Relaxed structures from a DFT study of Cr on Pt's site at the 1/2⟨110⟩ 60° dislocation in Pt (Fm-3m)

They can include metastable forms and reference structures, such as a clean host or a free molecule. Learned potentials proposed many of the starting structures, and made any amorphous part.

The defect in the dipole's cell (CrPt629, net moment 1.7 μB), relaxed in PBEsol with the first 426 atoms held:
630
Lattice="42.2779 0 -0.6929 1.1936 27.1104 0.6847 0 0 8.3149" pbc="T T T"
Pt 24.826 0.915 -0.37
Pt 29.762 0.766 -0.285
Pt 19.886 1.14 -0.294
Pt 26.504 3.087 -0.287
Pt 40.86 10.074 -0.264
Pt 42.398 12.442 -0.335
Pt 14.929 1.365 -0.198
Pt 28.166 5.28 -0.194
Pt 23.306 5.441 -0.23
Pt 39.349 7.726 -0.17
Pt 31.406 2.979 -0.138
Pt 41.211 3.319 -0.053
Pt 33.006 5.25 -0.098
Pt 37.839 5.403 -0.083
Pt 34.724 0.798 -0.013
Pt 39.685 1.034 0.012
Pt 36.293 3.096 -0.031
Pt 20.491 14.74 0.061
Pt 6.497 8.136 0.16
Pt 19.104 19.406 0.208
Pt 20.867 21.591 0.25
Pt 3.283 10.302 0.276
Pt 22.611 23.738 0.27
Pt 24.325 25.874 0.278
Pt 1.832 7.935 0.397
Pt 19.376 26.111 0.375
Pt 3.902 3.552 0.641
Pt 0.425 5.613 0.55
Pt 2.385 1.282 0.67
Pt 5.384 5.79 0.67
Pt 7.409 1.505 0.841
Pt 42.799 23.824 0.782
Pt 39.347 25.862 0.753
Pt 27.291 0.828 1.023
Pt 22.359 1.022 1.047
Pt 17.409 1.259 1.143
Pt 24.053 3.176 1.091
Pt 12.444 1.446 1.191
Pt 28.954 3.017 1.151
Pt 19.124 3.394 1.151
Pt 9.064 3.68 1.159
Pt 30.59 5.237 1.244
Pt 25.738 5.352 1.16
Pt 20.866 5.542 1.173
Pt 15.929 5.752 1.247
Pt 22.625 7.728 1.214
Pt 41.734 7.829 1.162
Pt 32.248 0.738 1.261
Pt 33.849 3.011 1.324
Pt 14.135 3.605 1.255
Pt 35.419 5.313 1.308
Pt 40.266 5.507 1.277
Pt 10.762 5.854 1.346
Pt 17.899 7.949 1.26
Pt 13.284 8.148 1.343
Pt 19.616 10.17 1.302
Pt 37.2 0.908 1.405
Pt 42.171 1.156 1.377
Pt 38.747 3.204 1.353
Pt 8.763 8.133 1.436
Pt 14.958 10.408 1.369
Pt 16.558 12.638 1.411
Pt 2.049 26.11 1.411
Pt 7.009 26.345 1.436
Pt 10.299 10.499 1.458
Pt 11.866 12.784 1.473
Pt 18.149 14.861 1.467
Pt 13.451 15.044 1.499
Pt 8.742 15.061 1.545
Pt 19.773 17.083 1.526
Pt 15.062 17.283 1.539
Pt 10.327 17.362 1.539
Pt 7.154 19.589 1.536
Pt 3.893 21.74 1.505
Pt 8.726 21.892 1.52
Pt 5.439 24.047 1.453
Pt 5.625 10.413 1.583
Pt 7.17 12.741 1.56
Pt 4.032 14.919 1.631
Pt 5.595 17.263 1.58
Pt 2.381 19.417 1.591
Pt 16.719 19.502 1.596
Pt 11.931 19.631 1.558
Pt 13.566 21.857 1.617
Pt 10.327 24.161 1.561
Pt 4.186 8.041 1.68
Pt 0.937 10.184 1.742
Pt 2.468 12.557 1.679
Pt 0.869 17.07 1.684
Pt 18.426 21.693 1.653
Pt 20.14 23.853 1.695
Pt 15.229 24.049 1.711
Pt 21.849 25.993 1.715
Pt 11.971 26.372 1.709
Pt 16.908 26.219 1.792
Pt 2.878 5.714 1.933
Pt 1.406 3.435 2.005
Pt 4.893 1.414 2.082
Pt 41.839 25.987 2.124
Pt 6.46 3.672 2.175
Pt 40.326 23.708 2.189
Pt 42.273 19.314 2.337
Pt 24.826 0.915 2.402
Pt 42.398 12.442 2.437
Pt 29.762 0.766 2.487
Pt 19.886 1.14 2.478
Pt 9.943 1.492 2.474
Pt 26.504 3.087 2.484
Pt 21.594 3.28 2.498
Pt 23.306 5.441 2.541
Pt 40.859 10.074 2.507
Pt 14.929 1.365 2.573
Pt 31.406 2.979 2.634
Pt 16.637 3.508 2.587
Pt 28.166 5.28 2.577
Pt 18.411 5.65 2.59
Pt 8.079 5.824 2.644
Pt 39.349 7.726 2.602
Pt 20.252 7.835 2.617
Pt 36.293 3.096 2.741
Pt 41.211 3.319 2.719
Pt 11.615 3.668 2.662
Pt 33.006 5.25 2.674
Pt 37.839 5.403 2.688
Pt 13.394 5.828 2.683
Pt 15.576 8.061 2.684
Pt 21.955 10.049 2.667
Pt 17.285 10.295 2.717
Pt 34.724 0.798 2.759
Pt 39.685 1.034 2.783
Pt 11.017 8.177 2.773
Pt 12.629 10.482 2.798
Pt 18.898 12.518 2.77
Pt 14.214 12.732 2.826
Pt 20.491 14.74 2.833
Pt 2.986 23.939 2.84
Pt 4.534 26.236 2.789
Pt 6.497 8.136 2.932
Pt 7.97 10.47 2.898
Pt 9.519 12.784 2.899
Pt 15.803 14.967 2.87
Pt 11.096 15.078 2.904
Pt 17.423 17.193 2.923
Pt 7.96 17.331 2.938
Pt 12.695 17.344 2.923
Pt 4.767 19.512 2.939
Pt 9.541 19.634 2.925
Pt 1.466 21.637 2.916
Pt 6.312 21.83 2.886
Pt 11.142 21.902 2.95
Pt 7.883 24.131 2.87
Pt 9.486 26.403 2.935
Pt 3.283 10.302 3.048
Pt 4.817 12.664 3.001
Pt 6.387 15.004 2.968
Pt 3.231 17.173 3.01
Pt 19.104 19.406 2.98
Pt 14.325 19.58 2.967
Pt 20.867 21.591 3.021
Pt 15.994 21.783 3.035
Pt 22.611 23.738 3.042
Pt 12.779 24.121 3.044
Pt 24.325 25.874 3.05
Pt 1.679 14.814 3.077
Pt 17.681 23.958 3.103
Pt 19.376 26.111 3.147
Pt 1.832 7.935 3.169
Pt 14.443 26.308 3.173
Pt 0.425 5.613 3.322
Pt 2.385 1.282 3.441
Pt 3.902 3.552 3.412
Pt 5.385 5.79 3.442
Pt 39.347 25.862 3.524
Pt 7.409 1.505 3.613
Pt 42.799 23.824 3.553
Pt 27.291 0.828 3.794
Pt 22.359 1.022 3.818
Pt 17.409 1.259 3.915
Pt 28.954 3.017 3.923
Pt 24.053 3.176 3.863
Pt 19.124 3.394 3.923
Pt 9.064 3.68 3.931
Pt 25.738 5.352 3.931
Pt 20.866 5.543 3.944
Pt 41.734 7.829 3.933
Pt 32.248 0.738 4.032
Pt 12.444 1.446 3.963
Pt 14.135 3.605 4.027
Pt 30.59 5.237 4.016
Pt 40.266 5.507 4.048
Pt 15.929 5.752 4.018
Pt 22.625 7.728 3.986
Pt 17.9 7.949 4.032
Pt 42.171 1.156 4.149
Pt 33.849 3.011 4.096
Pt 38.747 3.204 4.125
Pt 35.419 5.313 4.079
Pt 10.763 5.854 4.118
Pt 13.284 8.148 4.114
Pt 19.616 10.17 4.074
Pt 14.958 10.408 4.14
Pt 37.2 0.908 4.177
Pt 8.763 8.133 4.208
Pt 10.299 10.499 4.23
Pt 16.558 12.638 4.183
Pt 11.866 12.784 4.245
Pt 18.149 14.861 4.239
Pt 5.439 24.047 4.225
Pt 2.049 26.11 4.182
Pt 7.009 26.345 4.208
Pt 7.17 12.741 4.331
Pt 13.451 15.044 4.271
Pt 8.742 15.061 4.316
Pt 19.773 17.083 4.298
Pt 15.062 17.283 4.311
Pt 10.327 17.362 4.311
Pt 7.153 19.589 4.308
Pt 11.931 19.631 4.33
Pt 3.893 21.74 4.277
Pt 8.726 21.892 4.292
Pt 10.327 24.161 4.332
Pt 5.625 10.413 4.355
Pt 2.468 12.557 4.45
Pt 4.032 14.919 4.403
Pt 5.595 17.263 4.352
Pt 2.381 19.417 4.362
Pt 16.719 19.502 4.367
Pt 18.426 21.693 4.425
Pt 13.566 21.857 4.389
Pt 4.186 8.041 4.452
Pt 0.937 10.184 4.514
Pt 0.869 17.07 4.456
Pt 20.14 23.853 4.467
Pt 15.229 24.049 4.482
Pt 21.849 25.992 4.487
Pt 11.971 26.372 4.48
Pt 16.908 26.219 4.564
Pt 2.878 5.714 4.705
Pt 1.406 3.435 4.777
Pt 4.894 1.414 4.854
Pt 6.46 3.672 4.947
Pt 41.839 25.987 4.895
Pt 40.325 23.708 4.96
Pt 42.273 19.314 5.109
Pt 24.826 0.915 5.174
Pt 19.886 1.14 5.25
Pt 9.943 1.492 5.246
Pt 42.398 12.442 5.208
Pt 29.762 0.766 5.259
Pt 14.929 1.365 5.345
Pt 26.504 3.087 5.256
Pt 21.594 3.28 5.27
Pt 28.166 5.28 5.349
Pt 23.306 5.441 5.313
Pt 40.859 10.074 5.279
Pt 31.406 2.979 5.406
Pt 16.638 3.508 5.359
Pt 11.615 3.668 5.433
Pt 33.006 5.25 5.445
Pt 18.412 5.65 5.362
Pt 8.079 5.824 5.416
Pt 39.349 7.726 5.373
Pt 20.252 7.835 5.389
Pt 21.955 10.049 5.439
Pt 34.724 0.798 5.53
Pt 36.293 3.096 5.513
Pt 41.211 3.319 5.491
Pt 37.839 5.403 5.46
Pt 13.394 5.828 5.455
Pt 15.576 8.061 5.456
Pt 11.017 8.177 5.545
Pt 17.285 10.295 5.489
Pt 18.898 12.518 5.542
Pt 39.685 1.034 5.555
Pt 12.629 10.482 5.569
Pt 14.214 12.732 5.597
Pt 20.491 14.74 5.604
Pt 15.803 14.967 5.641
Pt 2.986 23.939 5.612
Pt 7.883 24.131 5.642
Pt 4.534 26.236 5.56
Pt 6.497 8.136 5.703
Pt 7.97 10.47 5.67
Pt 9.519 12.784 5.67
Pt 6.387 15.004 5.739
Pt 11.096 15.078 5.675
Pt 17.423 17.193 5.695
Pt 7.96 17.331 5.71
Pt 12.695 17.344 5.695
Pt 4.767 19.512 5.711
Pt 9.541 19.634 5.697
Pt 14.325 19.58 5.739
Pt 1.465 21.637 5.688
Pt 6.312 21.83 5.658
Pt 11.142 21.902 5.722
Pt 9.486 26.403 5.706
Pt 3.283 10.302 5.819
Pt 4.817 12.664 5.772
Pt 1.679 14.814 5.848
Pt 3.231 17.173 5.782
Pt 19.104 19.406 5.751
Pt 20.867 21.591 5.793
Pt 15.994 21.783 5.807
Pt 22.61 23.738 5.813
Pt 12.779 24.121 5.815
Pt 24.325 25.874 5.822
Pt 1.832 7.935 5.94
Pt 17.68 23.958 5.875
Pt 19.376 26.111 5.919
Pt 14.443 26.308 5.944
Pt 0.425 5.613 6.093
Pt 2.385 1.282 6.213
Pt 3.902 3.552 6.184
Pt 5.385 5.79 6.213
Pt 42.799 23.824 6.325
Pt 39.347 25.862 6.296
Pt 7.409 1.505 6.384
Pt 27.291 0.828 6.566
Pt 22.359 1.022 6.59
Pt 24.053 3.176 6.634
Pt 17.409 1.259 6.687
Pt 12.444 1.446 6.735
Pt 28.954 3.017 6.695
Pt 19.124 3.394 6.695
Pt 9.064 3.68 6.702
Pt 25.738 5.352 6.703
Pt 20.866 5.543 6.716
Pt 41.734 7.829 6.705
Pt 32.248 0.738 6.804
Pt 14.135 3.605 6.798
Pt 30.59 5.237 6.788
Pt 40.266 5.507 6.82
Pt 15.929 5.752 6.79
Pt 22.625 7.728 6.758
Pt 17.9 7.949 6.803
Pt 19.616 10.17 6.846
Pt 37.2 0.908 6.948
Pt 42.171 1.156 6.921
Pt 33.849 3.011 6.867
Pt 38.747 3.204 6.897
Pt 35.419 5.313 6.851
Pt 10.762 5.854 6.889
Pt 13.284 8.148 6.886
Pt 14.958 10.408 6.912
Pt 8.763 8.133 6.98
Pt 10.299 10.499 7.002
Pt 16.558 12.638 6.954
Pt 11.866 12.784 7.017
Pt 18.149 14.861 7.011
Pt 13.451 15.044 7.042
Pt 3.893 21.74 7.048
Pt 5.439 24.047 6.996
Pt 2.049 26.11 6.954
Pt 7.009 26.345 6.979
Pt 5.625 10.413 7.126
Pt 7.17 12.741 7.103
Pt 8.742 15.061 7.088
Pt 19.773 17.083 7.07
Pt 5.595 17.263 7.123
Pt 15.062 17.283 7.083
Pt 10.327 17.362 7.083
Pt 2.381 19.417 7.134
Pt 16.719 19.502 7.139
Pt 7.153 19.589 7.08
Pt 11.931 19.631 7.101
Pt 8.726 21.892 7.063
Pt 10.327 24.161 7.104
Pt 4.186 8.041 7.224
Pt 2.468 12.557 7.222
Pt 4.032 14.919 7.174
Pt 0.869 17.07 7.227
Pt 18.426 21.693 7.196
Pt 13.566 21.857 7.16
Pt 20.14 23.853 7.239
Pt 0.937 10.184 7.286
Pt 15.229 24.049 7.254
Pt 21.849 25.992 7.259
Pt 16.908 26.219 7.336
Pt 11.971 26.372 7.252
Pt 1.406 3.435 7.549
Pt 2.878 5.714 7.477
Pt 4.893 1.414 7.625
Pt 6.46 3.672 7.718
Pt 40.325 23.708 7.732
Pt 41.839 25.987 7.667
Pt 42.273 19.314 7.88
Pt 9.943 1.492 8.018
Pt 21.594 3.28 8.042
Pt 16.637 3.508 8.131
Pt 18.411 5.65 8.134
Pt 11.615 3.668 8.205
Pt 8.079 5.824 8.187
Pt 13.393 5.828 8.227
Pt 20.252 7.835 8.16
Pt 15.576 8.061 8.227
Pt 21.955 10.049 8.211
Pt 11.017 8.177 8.317
Pt 17.285 10.295 8.261
Pt 12.629 10.482 8.341
Pt 18.898 12.518 8.314
Pt 4.533 26.236 8.332
Pt 7.97 10.47 8.442
Pt 14.214 12.732 8.369
Pt 9.519 12.784 8.442
Pt 15.803 14.967 8.413
Pt 11.096 15.078 8.447
Pt 6.312 21.83 8.429
Pt 2.986 23.939 8.384
Pt 7.883 24.131 8.414
Pt 4.817 12.664 8.544
Pt 6.387 15.004 8.511
Pt 17.423 17.193 8.467
Pt 7.96 17.331 8.482
Pt 12.695 17.344 8.467
Pt 4.767 19.512 8.483
Pt 9.541 19.634 8.468
Pt 14.325 19.58 8.511
Pt 1.465 21.637 8.46
Pt 11.142 21.902 8.493
Pt 9.485 26.403 8.478
Pt 1.679 14.814 8.62
Pt 3.231 17.173 8.554
Pt 15.994 21.783 8.578
Pt 17.68 23.958 8.647
Pt 12.779 24.121 8.587
Pt 14.443 26.308 8.716
Pt 39.259 14.588 -0.259
Pt 25.011 7.632 -0.173
Pt 36.132 9.882 -0.158
Pt 37.694 12.226 -0.209
Pt 29.801 7.513 -0.135
Pt 34.575 7.557 -0.114
Pt 26.665 9.849 -0.117
Pt 31.403 9.794 -0.116
Pt 28.28 12.098 -0.075
Pt 32.985 12.104 -0.12
Pt 34.56 14.404 -0.135
Pt 23.581 12.273 -0.045
Pt 29.885 14.401 -0.05
Pt 25.176 14.499 0.01
Cr 31.434 16.647 -0.04
Pt 32.956 18.963 -0.016
Pt 26.78 16.728 0.05
Pt 22.112 16.962 0.119
Pt 28.427 18.991 0.078
Pt 30.988 21.261 0.074
Pt 23.826 19.184 0.161
Pt 25.815 21.381 0.174
Pt 27.607 23.526 0.166
Pt 29.292 25.686 0.235
Pt 32.67 23.457 0.271
Pt 34.323 25.637 0.583
Pt 36.342 21.346 0.752
Pt 37.83 23.589 0.781
Pt 41.305 21.53 0.871
Pt 39.893 19.208 1.02
Pt 40.047 12.33 1.115
Pt 41.607 14.702 1.061
Pt 38.439 16.841 1.141
Pt 27.407 7.557 1.228
Pt 38.497 9.971 1.182
Pt 35.339 12.142 1.23
Pt 36.908 14.481 1.195
Pt 32.189 7.512 1.268
Pt 36.962 7.632 1.254
Pt 29.037 9.801 1.271
Pt 33.767 9.819 1.255
Pt 24.306 9.942 1.271
Pt 30.635 12.087 1.289
Pt 25.929 12.169 1.325
Pt 32.201 14.405 1.28
Pt 33.715 16.674 1.275
Pt 35.221 18.997 1.263
Pt 21.238 12.393 1.361
Pt 27.523 14.409 1.366
Pt 22.831 14.614 1.422
Pt 29.133 16.649 1.366
Pt 30.699 18.916 1.396
Pt 24.443 16.837 1.474
Pt 26.145 19.07 1.509
Pt 28.362 21.305 1.511
Pt 30.128 23.46 1.535
Pt 21.476 19.299 1.576
Pt 33.657 21.313 1.558
Pt 23.325 21.484 1.603
Pt 25.101 23.624 1.604
Pt 26.807 25.767 1.621
Pt 31.789 25.646 1.724
Pt 35.275 23.471 2.018
Pt 36.84 25.729 2.112
Pt 38.851 21.428 2.26
Pt 40.792 16.96 2.445
Pt 39.259 14.587 2.513
Pt 37.537 19.099 2.508
Pt 29.801 7.512 2.636
Pt 25.012 7.633 2.599
Pt 36.132 9.881 2.614
Pt 37.694 12.226 2.564
Pt 34.546 14.414 2.634
Pt 36.096 16.73 2.612
Pt 34.576 7.553 2.656
Pt 31.404 9.787 2.654
Pt 26.668 9.853 2.655
Pt 28.279 12.094 2.696
Pt 32.986 12.088 2.652
Pt 23.58 12.272 2.726
Pt 29.863 14.355 2.723
Pt 31.431 16.637 2.697
Pt 25.172 14.498 2.782
Pt 26.77 16.723 2.825
Pt 28.437 18.972 2.843
Pt 32.948 19.012 2.754
Pt 31.009 21.274 2.849
Pt 22.11 16.962 2.89
Pt 23.826 19.185 2.933
Pt 25.815 21.382 2.945
Pt 27.606 23.525 2.938
Pt 32.676 23.464 3.043
Pt 29.292 25.686 3.006
Pt 34.326 25.639 3.355
Pt 36.346 21.35 3.524
Pt 41.305 21.53 3.643
Pt 37.832 23.59 3.553
Pt 41.607 14.703 3.833
Pt 39.895 19.21 3.792
Pt 40.048 12.33 3.887
Pt 38.452 16.843 3.913
Pt 32.188 7.507 4.04
Pt 27.406 7.557 3.999
Pt 36.962 7.631 4.025
Pt 29.036 9.795 4.043
Pt 33.77 9.805 4.028
Pt 24.306 9.942 4.043
Pt 38.497 9.971 3.954
Pt 35.337 12.144 3.999
Pt 36.904 14.483 3.964
Pt 35.221 19.006 4.029
Pt 30.634 12.064 4.064
Pt 25.926 12.168 4.097
Pt 21.238 12.392 4.132
Pt 27.515 14.403 4.14
Pt 32.203 14.369 4.071
Pt 33.74 16.682 4.074
Pt 22.83 14.613 4.194
Pt 29.11 16.644 4.161
Pt 24.432 16.839 4.247
Pt 30.698 18.943 4.186
Pt 26.149 19.07 4.279
Pt 21.475 19.299 4.348
Pt 28.364 21.298 4.279
Pt 33.665 21.32 4.334
Pt 30.123 23.463 4.308
Pt 23.325 21.484 4.374
Pt 25.101 23.624 4.376
Pt 26.807 25.767 4.392
Pt 31.791 25.647 4.496
Pt 35.278 23.474 4.791
Pt 36.842 25.73 4.884
Pt 38.85 21.427 5.032
Pt 40.792 16.96 5.22
Pt 37.694 12.226 5.333
Pt 39.258 14.587 5.284
Pt 37.537 19.098 5.278
Pt 29.801 7.511 5.409
Pt 25.012 7.633 5.37
Pt 34.576 7.553 5.43
Pt 31.404 9.785 5.428
Pt 26.668 9.853 5.427
Pt 36.133 9.881 5.385
Pt 32.986 12.088 5.421
Pt 34.546 14.414 5.413
Pt 36.098 16.73 5.377
Pt 28.279 12.095 5.469
Pt 23.58 12.273 5.499
Pt 29.863 14.357 5.492
Pt 31.423 16.647 5.546
Pt 32.948 19.014 5.529
Pt 25.173 14.499 5.555
Pt 26.773 16.725 5.591
Pt 28.437 18.973 5.622
Pt 31.012 21.273 5.612
Pt 22.11 16.962 5.664
Pt 23.826 19.184 5.704
Pt 25.815 21.382 5.717
Pt 27.607 23.525 5.709
Pt 32.677 23.463 5.817
Pt 29.292 25.687 5.778
Pt 34.326 25.639 6.126
Pt 36.342 21.346 6.296
Pt 37.829 23.589 6.326
Pt 41.304 21.53 6.414
Pt 41.607 14.702 6.605
Pt 39.893 19.208 6.564
Pt 38.497 9.971 6.726
Pt 40.047 12.33 6.659
Pt 36.908 14.481 6.734
Pt 38.44 16.841 6.685
Pt 32.189 7.512 6.813
Pt 27.407 7.557 6.77
Pt 36.963 7.632 6.797
Pt 29.036 9.801 6.816
Pt 33.767 9.819 6.8
Pt 24.305 9.942 6.814
Pt 30.635 12.083 6.838
Pt 35.339 12.142 6.768
Pt 35.223 18.996 6.799
Pt 25.929 12.17 6.869
Pt 21.238 12.393 6.904
Pt 27.527 14.412 6.914
Pt 32.199 14.401 6.86
Pt 33.721 16.678 6.868
Pt 22.832 14.615 6.966
Pt 29.138 16.655 6.96
Pt 24.444 16.838 7.019
Pt 30.695 18.915 6.979
Pt 26.146 19.071 7.049
Pt 28.363 21.307 7.047
Pt 21.476 19.299 7.12
Pt 33.655 21.305 7.109
Pt 23.326 21.484 7.146
Pt 30.129 23.46 7.079
Pt 25.101 23.624 7.148
Pt 26.807 25.767 7.164
Pt 31.79 25.646 7.268
Pt 35.27 23.468 7.563
Pt 36.839 25.728 7.656
Pt 38.85 21.426 7.803
Pt 40.789 16.96 7.99
Pt 37.534 19.097 8.051
Pt 36.09 16.726 8.154
